DFT results

r2SCAN+rVV10 run on Mo adatom (single) on Mo(110), top layer Mo_3Pb in composition (remark: the adatom is metastable, as it's lower once it enters or rearranges the surface; the added element's arrangement is assumed) finished: energy change when the adatom swaps with a surface atom = -1.978 eV
r2SCAN+rVV10 run on lone Ru adatom on the In-alloyed Cu(111) surface, with In in 25% of top-layer sites (remark: functionals disagree on its spin; the added element's arrangement is assumed) finished: energy change when the adatom swaps with a surface atom = -0.841 eV
r2SCAN+rVV10 run on a single W adatom on Ta(110) with In in a quarter of its top layer (remark: the added element's arrangement is assumed) finished: energy change when the adatom swaps with a surface atom = -2.231 eV
DFT (PBEsol) run on a single Mo adatom on W(211) finished: energy change when the adatom swaps with a surface atom = 0.374 eV
RPBE run on lone Ru adatom on the Au-alloyed Co(0001) surface, with Au in 25% of top-layer sites (remark: the added element's arrangement is assumed) finished: energy change when the adatom swaps with a surface atom = -1.004 eV